DFT results

Q: What does DFT (PBE) give for ordered Ge0.5Si2.5N4 in Pm (-2.25% uniaxial strain along [001])?
A: The calculated energy gap is 4.0 eV.